Compound  Symmetry  Case  Theory  Remark  Result
Sr2NaO2I  R-3m, #166  -  DFT (r2SCAN)  -  ΔEf -2.28 eV/atom
Sc5Ir6Al  Immm  -  vdW-DF-cx  doubtful: it includes the strain energy of another functional's geometry  ΔEf -1.06 eV/atom
Ti3MoPb2  Cmmm  -  DFT (LDA)  -  density of states within about 0.2 eV of the Fermi energy 0.850 states/eV per atom
Hf5In3  Cmmm  -  PET-OMAD-S (machine-learned potential)  without LO-TO splitting  highest Γ-point phonon frequency 161 cm-1
Ba2Ag2SnSe4S  Cm  -  optB88-vdW  -  theoretical E_gap 0.00 eV
MgZnSeTe  Pmm2, #25  -  PET-MAD-S 1.6 (machine-learned potential)  -  Voigt–Reuss–Hill shear modulus 19.99 GPa; Young's modulus E in the Hill approximation 52.42 GPa; Hill-averaged Poisson ratio 0.311; polycrystalline P-wave velocity 4.045 km s⁻¹; polycrystalline shear wave velocity 2.119 km s⁻¹; elastic-constant Debye temperature TD 233.4 K
TiIr2  Pnma  -  DFT (PBEsol)  -  ΔEf -0.74 eV/atom
Ta2V3Rh  R-3m, #166  -  OFR2  -  density of states within about 0.2 eV of the Fermi energy 1.079 states/eV per atom
H3CdSBr3  P1, #1  -  HLE16  -  theoretical lowest direct band-gap energy E_dir 3.552 eV
Ag3AlS4  Pmm2, #25  -  DFT (r2SCAN)  -  theoretical E_gap 0.00 eV
TiSeS4  P2/m, #10  -  DFT (LDA)  doubtful: it includes the strain energy of another functional's geometry  ΔEf -0.78 eV/atom
Nb3Mo2Cu2  R3m, #160  pressure: 4.5 GPa  mBEEF  doubtful: the average over energy may be far from the value at the Fermi level itself, and can even change the other way  density of states within about 0.2 eV of the Fermi energy 1.028 states/eV per atom
Ni2AuAgPb4  P2/m, #10  -  DFT (PBEsol)  -  bulk modulus B 81 GPa
Mo3S4Se2  Cm  -  rev-vdW-DF2  -  ΔEf -0.92 eV/atom
AuCuPS4  I-4, #82  -  hybrid DFT (HSE06)  doubtful: it includes the strain energy of another functional's geometry  ΔEf -0.13 eV/atom
ScZn5  P6/mmm, #191  -  DFT (LDA)  -  density of states within about 0.2 eV of the Fermi energy 0.373 states/eV per atom